{"formula": "YVO4", "sg": "I41/amd", "xc": "r2SCANh", "calculated lowest direct bandgap [eV]": 4.204, "measured": "band gap = 3.7 eV (phosphor host, Eu activated)"}
{"formula": "orthorhombic cesium lead bromide", "sg": "Pnma, No. 62", "xc": "HSE06", "calculated lowest direct bandgap [eV]": 3.869}
{"formula": "In2GeBi2", "sg": "C2/m", "case": "on the lattice of In2SnBi2", "xc": "PBEsol", "mean NN distance [Å]": 3.068, "mean Ge-site bond distance (CN = 9) [Å]": 3.284}
{"formula": "Ge3Si2C", "sg": "I-4m2, No. 119", "xc": "LDA", "cell volume per atom [Å^3/atom]": 17.6}